DFT results

MoO₃ (amorphous, OH: 4.1 nm⁻², Mo native oxide model) vs SiO₂ (amorphous, OH: 4.1 nm⁻²), initial uptake of tricarbonyl(trimethylenemethane)ruthenium with no inhibitor, precursor at 10 Pa; transition-state theory on rev-vdW-DF2//r²SCAN+rVV10 (no better than guessing on published processes) (remark: this method missed its lab check on sticking probabilities; first steps on ideal surfaces, not a film's selectivity; one patch of a glass that a learned potential made; the limits are for a further step that takes 1 s or no time; the reference surface relaxed to a lower form; the slab has a lower form; this approach missed its lab check on selectivity; uptake on oxidised Mo may be too low); lower limit of log10 of the uptake rate on oxidised Mo over that on SiO2 (250 °C) -0.1; lower limit of log10 of the uptake rate on oxidised Mo over that on SiO2 (350 °C) -2.0; upper limit of log10 of the uptake rate on oxidised Mo over that on SiO2 (250 °C) 4.0; upper limit of log10 of the uptake rate on oxidised Mo over that on SiO2 (350 °C) 5.6